{"formula": "LiAgTaNbTe6", "sg": "Cm", "xc": "PBEsol", "mean interatomic distance between tantalum and its 8 nearest neighbouring atoms [Å]": 2.887, "mean interatomic distance between niobium and its 8 nearest neighbouring atoms [Å]": 2.895}